Calculated properties

Task: estimate the HSE06-D3(BJ)//r²SCAN+rVV10 result for the reaction O-AlMeCl* + H2O2 → O-AlCl(OMe)* + H2O (oxidant's insertion; following O-H* + AlMe2Cl → O-AlMeCl* + CH4; the grafted Al is bonded to one O and two OH of the surface) on hydroxylated α-Al2O3(0001) surface with 15.3 nm⁻² of bridging OH (1.37 nm² cell) (remark: a structure isn't fully relaxed).
Answer: theoretical band gap of the thin slab at the transition state (surface states included) 3.41 eV

Task: estimate the HSE06-D3(BJ)//r²SCAN+rVV10 result for the etch step (*Ge)(*GeH)GeCl2 + HCl(g) → (*GeH)GeCl3 + *GeH (HCl breaking the Ge-Ge back bond; once the site has reacted with 1 HCl) on Ge(110), with one H on each top Ge atom (1.36 nm² cell) (remark: its k-points omit Γ, so the gap may be too wide; the group breaks off before the etchant binds).
Answer: theoretical thin-slab band gap including surface states at the transition state 0.80 eV

Task: estimate the HSE06-D3(BJ)//r²SCAN+rVV10 result for the etch step (*N)2Si(OH)2 + H2O(g) → (*N)Si(OH)3 + *NH (H2O breaking the Si-N back bond, with a neighbouring group of the surface as the proton's relay; once the site has reacted with 1 H2O) on amorphous Si3N4 substrate covered with NH2 at 4.3 per nm² and NH at 4.3 per nm² (at the Si that starts bonded to O at 1.65, O at 1.66, N at 1.74 and N at 1.74 Å, whose 1.74 Å bond breaks, 1.16 nm² cell) (remark: its edge-sharing tetrahedra may be unusually reactive; one patch of a glass that a learned potential made; one site of one small amorphous model; the surface is metastable, as it has a lower form).
Answer: theoretical energy gap Eg of the thin slab with its surface states after reaction, before product desorption 4.45 eV

Task: estimate the r²SCAN+rVV10 result for the reaction OH* + phenol → OPh* + H2O (surface group's replacement) on (101) surface of α-cristobalite SiO2 with 4.9 Q³ silanols per nm² (1.63 nm² cell).
Answer: theoretical initial band gap Eg of the thin slab with its surface states 6.71 eV and theoretical band gap of the thin slab at the transition state (surface states included) 4.64 eV

Q: What does HSE06-D3(BJ)//r²SCAN+rVV10 give for the reaction Si-H* + Ge(NMe2)4 → Si-Ge(NMe2)3* + HNMe2 (ligand exchange on a hydrogen-ended surface) on Si(100)-(2×1) with a monolayer of hydrogen (one H on every dimerized Si) (1.18 nm² cell) (remark: its k-points omit Γ, so the gap may be too wide)?
A: The theoretical initial band gap Eg of the thin slab with its surface states is 2.12 eV, the position of the slab's highest filled level on the vacuum scale prior to the reaction step is -5.50 eV, the lowest unoccupied eigenvalue of the slab prior to the step (E_vac = 0) is -3.38 eV, the theoretical thin-slab band gap with surface states for the product surface after any gaseous product has desorbed is 2.13 eV, the highest occupied orbital energy E_HOMO of the reacted slab (vacuum level at zero, any gaseous product desorbed) is -5.27 eV and the post-reaction slab LUMO (vs. vacuum, any volatile product removed) is -3.15 eV.